First-principles data

At the r²SCAN level, La3Pt2In3 in No. 189 shows a CIE L* of 77, a CIELAB red-green coordinate a* of 3, a CIE 1976 b* coordinate of 9 and a C*_ab of 10.
According to r²SCAN, La3Ga5 in No. 63 has a CIE L* of 78, a CIELAB red-green coordinate a* of 0.00, a CIE 1976 b* coordinate of 4 and a C*_ab of 4.
At the r²SCAN level, AgAu4Bi in No. 191 shows a CIE L* of 79, a CIELAB red-green coordinate a* of 4, a CIE 1976 b* coordinate of 2 and a C*_ab of 5.
According to r²SCAN, LaY2Ag6 in P6/mmm has a CIE L* of 84, a CIELAB red-green coordinate a* of 0.00, a CIE 1976 b* coordinate of 14 and a C*_ab of 14.
According to r²SCAN, Ca2AuZnSn2 in No. 187 has a CIE L* of 83, a CIELAB red-green coordinate a* of -7, a CIE 1976 b* coordinate of 11 and a C*_ab of 13.
According to r²SCAN, Ni8Al in No. 139 has a CIE L* of 85, a CIELAB red-green coordinate a* of -1, a CIE 1976 b* coordinate of 3 and a C*_ab of 3.
At the r²SCAN level, MgPdPt in No. 6 shows a CIE L* of 82, a CIELAB red-green coordinate a* of 3, a CIE 1976 b* coordinate of 6 and a C*_ab of 6.
According to r²SCAN, RhIr2Zn3Ga3 in No. 189 has a CIE L* of 76, a CIELAB red-green coordinate a* of 3, a CIE 1976 b* coordinate of 0.00 and a C*_ab of 3.
According to r²SCAN, Mg5Au3In in No. 193 has a CIE L* of 92, a CIELAB red-green coordinate a* of -1, a CIE 1976 b* coordinate of 4 and a C*_ab of 4.
At the r²SCAN level, BaCa2Ag2Sn2 in No. 166 shows a CIE L* of 75, a CIELAB red-green coordinate a* of -1, a CIE 1976 b* coordinate of 1 and a C*_ab of 1.
According to r2SCAN+rVV10, SnBiAsS in Pmm2 has a CIE L* of 85, a CIELAB red-green coordinate a* of -2, a CIE 1976 b* coordinate of 0.00 and a C*_ab of 2.
At the r²SCAN level, Ti2Ru in No. 139 shows a CIE L* of 81, a CIELAB red-green coordinate a* of 1, a CIE 1976 b* coordinate of -1 and a C*_ab of 1.